{"formula": "HfZrTiN3", "sg": "P3m1, no. 156", "xc": "PET-OMat-S (machine-learned potential)", "bulk modulus B_0 [GPa]": 244}
{"formula": "Li2PdAl", "sg": "F-43m", "case": "on the lattice of Li2AgAl", "xc": "PBEsol", "frequency of the lowest Γ-point optical mode (negative values denote imaginary frequencies) [cm^-1]": 161.7}
{"formula": "Nb2NiCo3", "sg": "P63/mmc", "xc": "PBEsol", "ΔH_f [eV atom⁻¹]": -0.20}
{"formula": "Ga4Se3S", "sg": "P3m1", "xc": "PBE+D3(BJ)", "Hill shear modulus [GPa]": 19.96, "Hill-averaged Young's modulus [GPa]": 49.55, "elastic stiffness coefficient c11 [GPa]": 96.01, "elastic stiffness coefficient c12 [GPa]": 26.30, "elastic stiffness coefficient c13 [GPa]": 10.88}